formula, functional, remark, "intrinsic activation energy of the surface step, from the adsorbed reactant [eV]"
surface reaction CH₂CHCH₂_ads → CH₂CHCH_ads + H_ads on single-crystal Ru(0001), rev-vdW-DF2, this method missed its lab check, 0.31
the reaction MoOI* → MoO* + I* on Mo(321), optB88-vdW//rev-vdW-DF2, the same calculation in rev-vdW-DF2 missed its lab check; an earlier saddle may be higher, 0.08